DFT-HSE06 gives interstitial Hf in monoclinic HfO2 (P21/c, monoclinic) (spin-polarized, total moment 0 μB at charge state +4 and 1 μB at charge state +3) (remark: an unsure charge correction; such values missed their lab check) a Franck–Condon relaxation energy in charge state +4 after a vertical transition from charge state +3 of 0.84 eV, a HR factor, q = +4, starting at the q = +3 geometry of 19, a ħω_eff, charge state q = +4, along the +4/+3 configuration coordinate of 35 meV, a Franck–Condon relaxation energy in charge state +3 after a vertical transition from charge state +4 of 0.84 eV, a HR factor, q = +3, starting at the q = +4 geometry of 19 and a ħω_eff, charge state q = +3, along the +4/+3 configuration coordinate of 36 meV.

DD-r²SCAN gives substitutional Se on the O site in α-quartz SiO2 (overall spin moment 2 μB when the defect charge is +2, 1 μB when it is +1, metastable arrangement when it is +1) (remark: the spin is unsure; such values missed their lab check) a Franck–Condon relaxation energy in charge state +2 after a vertical transition from charge state +1 of 1.08 eV, a HR factor, q = +2, starting at the q = +1 geometry of 31, a ħω_eff, charge state q = +2, along the +2/+1 configuration coordinate of 27 meV, a Franck–Condon relaxation energy in charge state +1 after a vertical transition from charge state +2 of 1.12 eV, a HR factor, q = +1, starting at the q = +2 geometry of 32 and a ħω_eff, charge state q = +1, along the +2/+1 configuration coordinate of 27 meV.

HISS predicts that substitutional Se on the N site in β-Si3N4 (3-fold Si-coordinated N site, mean distance 1.74 Å, total magnetic moment 1 μB for q = -2 and 0 μB for q = -3) (remark: it has rearranged away from the named sites; one charge is never the lowest (negative U); such values missed their lab check) has a Franck–Condon relaxation energy in charge state -2 after a vertical transition from charge state -3 of 1.56 eV and a Franck–Condon relaxation energy in charge state -3 after a vertical transition from charge state -2 of 1.15 eV.

HISS gives interstitial Nb in diamond cubic Si (Fd-3m) (net spin 3 μB at charge +2 and 2 μB at charge +1) (remark: such values missed their lab check) a Franck–Condon relaxation energy in charge state +2 after a vertical transition from charge state +1 of 0.09 eV, a HR factor, q = +2, starting at the q = +1 geometry of 3.1, a ħω_eff, charge state q = +2, along the +2/+1 configuration coordinate of 29 meV, a Franck–Condon relaxation energy in charge state +1 after a vertical transition from charge state +2 of 0.09 eV, a HR factor, q = +1, starting at the q = +2 geometry of 2.9 and a ħω_eff, charge state q = +1, along the +2/+1 configuration coordinate of 31 meV.

DD-r²SCAN gives Rh on Si's site in 4H-SiC (P63mc) (on the hexagonal site of Si, net spin 1 μB at charge 0 and 2 μB at charge -1) (remark: such values missed their lab check) a Franck–Condon relaxation energy in charge state 0 after a vertical transition from charge state -1 of 0.32 eV, a HR factor, q = 0, starting at the q = -1 geometry of 4.4, a ħω_eff, charge state q = 0, along the 0/-1 configuration coordinate of 62 meV, a Franck–Condon relaxation energy in charge state -1 after a vertical transition from charge state 0 of 0.33 eV, a HR factor, q = -1, starting at the q = 0 geometry of 4.4 and a ħω_eff, charge state q = -1, along the 0/-1 configuration coordinate of 64 meV.

DD-r²SCAN gives a defect pair of substitutional Sc on the Ga site and a Ga vacancy defect in gallium nitride (GaN) (spin-polarized, total moment 2 μB at charge state -1 and 1 μB at charge state -2) (remark: such values missed their lab check) a Franck–Condon relaxation energy in charge state -1 after a vertical transition from charge state -2 of 0.61 eV, a HR factor, q = -1, starting at the q = -2 geometry of 14, a ħω_eff, charge state q = -1, along the -1/-2 configuration coordinate of 36 meV, a Franck–Condon relaxation energy in charge state -2 after a vertical transition from charge state -1 of 0.65 eV, a HR factor, q = -2, starting at the q = -1 geometry of 15 and a ħω_eff, charge state q = -2, along the -1/-2 configuration coordinate of 39 meV.